Crystal & Symmetry & Method & Total energy with respect to the C2/c structure [meV/atom] \\
\hline
silicon dioxide (SiO2) & #141 & non-SCC DFTB (tight binding) & 306.1 \\